Compound; Space group; System; Theory; Remark; Result; observed
Ti3GaC; C2/m; -; DFT (r2SCAN); -; V/N 14.2 A^3/atom; -
MnRuP4; P2/m; -; vdW-DF-cx; -; "density of states within about 0.4 eV of the Fermi energy 0.393 states/eV per atom; spin polarisation near the Fermi level -55.16 %; maximum atom-resolved spin moment 1.032 μ_B"; -
In3As2Sb; P63mc; neutral As-on-Sb antisite, 36-atom cell, from the pure elements; BEEF-vdW; doubtful: it includes the strain energy of another functional's geometry; formation energy E_f -0.59 eV; -
BaLaAu4; P6/mmm; (11-20) surface, 4.8 Å film; DFT (r2SCAN); doubtful; density of states within about 0.2 eV of the Fermi energy 0.441 states/eV per atom; -
La12InSn3; P4/mmm; neutral O interstitial, 32 atoms per supercell, pure elements as reference; r2SCAN+D3(BJ); doubtful: it includes the strain energy of another functional's geometry; formation energy E_f -4.29 eV; -
Sb2SeTe2; P2/m; -; r2SCAN+D3(BJ); -; "harmonic average of the effective mass of holes over crystal directions 0.175 m_0; G_H 17.43 GPa; Young's modulus (Voigt–Reuss–Hill average) 43.23 GPa; ν_VRH 0.240"; -
Cd3ZnS3Se; Cm; -; DFT (PBEsol); -; "harmonic average of the effective mass of holes over crystal directions 0.300 m_0; G_H 19.26 GPa; Young's modulus (Voigt–Reuss–Hill average) 52.28 GPa; ν_VRH 0.357; polycrystalline P-wave velocity 4.172 km/s"; -
SrSnS2; Pmn21; (100) surface, 10.4 Å film; MS-B86bl; -; E_vac − E_VBM 3.63 eV; -
Pd3Au3Cu2; Immm; (100) facet, d_slab = 9.8 Å; DFT (r2SCAN); -; "average nearest-neighbor distance ⟨d_NN⟩ 2.640 Å; vertical distance between the film's topmost and bottommost nuclei 7.884 Å; shortest interatomic distance 2.564 Å"; -
La2PdIn2; C2/m; (010) facet, d_slab = 6.0 Å; PET-OMat-S (machine-learned potential); -; surface energy σ 0.80 J m⁻²; -
Ir2AuZn3; P4/mmm; (110) facet, d_slab = 6.5 Å; hybrid DFT (HSE06); -; electron work function 4.90 eV; -
Ca4MoW2SeO16; P2; -; PET-OMat-S (machine-learned potential); -; "G_H 29.93 GPa; Young's modulus (Voigt–Reuss–Hill average) 79.19 GPa; frequency of the highest optical mode at Γ in the computed cell 868.6 cm-1; energy of mixing ΔE_mix (reference states: Ca2MoWO8 and Ca2WSeO8, both in space group P2/c) -1.158 meV atom⁻¹; ν_VRH 0.323; polycrystalline P-wave velocity 4.807 km/s"; -
Ga2AsSb; P3m1; substitutional Ge on the Ga site (next to 4 Sb), 1 out of 16; PET-OMat-S (machine-learned potential); -; substitution energy 0.68 eV; -
HfCuGe2; P4/nmm; (100) facet, d_slab = 7.5 Å; vdW-DF3-opt1; doubtful: it includes the strain energy of another functional's geometry; surface energy σ 1.89 J m⁻²; -
cubic ZrAl3; -; (111) facet, d_slab = 7.1 Å; DFT (PBEsol); -; electron work function 4.52 eV; ZrAl3 (phase not stated): work function 3.31 eV (1400 K, approximate)
HfCoGe; P4/nmm; -; DFT (PBEsol); -; density of states within about 0.4 eV of the Fermi energy 0.705 states/eV per atom; -
Sr2BeP2; Cmc2_1; neutral Li interstitial, 30 atoms per supercell, pure elements as reference; DFT (r2SCAN); -; formation energy E_f 0.17 eV; -
Sn7Ge9; P1; neutral Sn monovacancy (site 6 of 7), 32-atom supercell, Sn-rich conditions; r2SCAN+rVV10; doubtful: it includes the strain energy of another functional's geometry; formation energy E_f 1.88 eV; -
4H-CdBr2; -; two-dimensional crystal, 2-layer stack; HSE06+D3; -; m_e* 0.32 m_0; -
Ba2Cu4Zn5; C2/m; -; DFT (PBEsol); -; elastic-constant Debye temperature T_D 227.2 K; -
Ru2AlSi; P4/mmm; -; DFT (PBEsol); -; elastic-constant Debye temperature T_D 556.3 K; -
BaPtIn5; P4/mmm; neutral In monovacancy (3-fold site), 28 atoms per supercell, pure elements as reference; hybrid DFT (HSE06); doubtful: it includes the strain energy of another functional's geometry; formation energy E_f 0.94 eV; -
MgAu6Ge; P4/mmm; Sn substituting for Ge, 1 in 4; r2SCAN+SOC; -; substitution energy -0.58 eV; -
Rh5Al; Cmmm; -; BEEF-vdW; doubtful: it includes the strain energy of another functional's geometry; formation energy from the elements -0.30 eV per atom; -